First-principles data

Task: estimate the r²SCAN+rVV10 result for As2 Mn2 Te5 Zn6 (P4_2/nmc, no. 137).
Answer: maximum local moment m_max 3.99 Bohr magnetons, saturation magnetization 0.00 T and lowest energy among non-FM spin configurations, referenced to FM -419 meV per magnetic atom

Q: What does DFT (r2SCAN) give for intermetallic Mn2ZnAl (P4/mmm, no. 123)?
A: The maximum local moment m_max is 3.33 Bohr magnetons, the saturation magnetization is 0.00 T, the absolute spin polarisation at the Fermi level is 0.00 % and the lowest energy among non-FM spin configurations, referenced to FM is -31 meV per magnetic atom.

Task: estimate the DFT (r2SCAN) result for GdV (C2/c) (remark: the magnetic order is undecided).
Answer: maximum local moment m_max 7.60 Bohr magnetons, saturation magnetization 1.55 T and absolute spin polarisation at the Fermi level 7 %

Task: estimate the hybrid DFT (HSE06) result for NiInO3 (P21/c).
Answer: maximum local moment m_max 1.65 Bohr magnetons, saturation magnetization 0.23 T and lowest energy among non-FM spin configurations, referenced to FM 3 meV per magnetic atom

Q: What does r²SCAN+U give for Cd1 Cu2 Mg2 Ni1 O16 V4 (C2/m, no. 12)?
A: The maximum local moment m_max is 1.70 Bohr magnetons, the saturation magnetization is 0.00 T and the lowest energy among non-FM spin configurations, referenced to FM is -5.9 meV per magnetic atom.

Q: What does DFT (r2SCAN) give for CuGaO3 (copper gallium oxide) (P2_1/c, no. 14)?
A: The maximum local moment m_max is 0.89 Bohr magnetons and the saturation magnetization is 0.00 T.

Task: estimate the DFT (r2SCAN) result for intermetallic CrAuAl2 (P-1, no. 2).
Answer: maximum local moment m_max 3.07 Bohr magnetons, saturation magnetization 0.00 T, absolute spin polarisation at the Fermi level 0.00 % and lowest energy among non-FM spin configurations, referenced to FM -94 meV per magnetic atom

Task: estimate the DFT (PBEsol) result for intermetallic Nb12Mn3Fe (Fm-3, no. 202).
Answer: maximum local moment m_max 1.13 Bohr magnetons, saturation magnetization 0.00 T and absolute spin polarisation at the Fermi level 2 %

Q: What does DFT (r2SCAN) give for Nb5Co4Ge (niobium cobalt germanide) (C2/m, no. 12) (remark: the magnetic order is undecided)?
A: The maximum local moment m_max is 1.94 Bohr magnetons, the saturation magnetization is 0.00 T, the absolute spin polarisation at the Fermi level is 0.00 % and the lowest energy among non-FM spin configurations, referenced to FM is -2 meV per magnetic atom.

Q: What does DFT (r2SCAN) give for Bi2InOsO7 (bismuth indium osmium oxide) (Amm2, no. 38)?
A: The maximum local moment m_max is 0.94 Bohr magnetons, the saturation magnetization is 0.00 T and the lowest energy among non-FM spin configurations, referenced to FM is -154 meV per magnetic atom.

Task: estimate the DFT (r2SCAN) result for K1 N16 Sr7 Ti5 V3 (P4mm, no. 99).
Answer: maximum local moment m_max 0.55 Bohr magnetons, saturation magnetization 0.01 T, absolute spin polarisation at the Fermi level 24 % and lowest energy among non-FM spin configurations, referenced to FM -55 meV per magnetic atom

Task: estimate the DFT (r2SCAN) result for MnAl2Sn (P4/nmm).
Answer: maximum local moment m_max 3.31 Bohr magnetons, saturation magnetization 0.00 T, absolute spin polarisation at the Fermi level 0.00 % and lowest energy among non-FM spin configurations, referenced to FM -91 meV per magnetic atom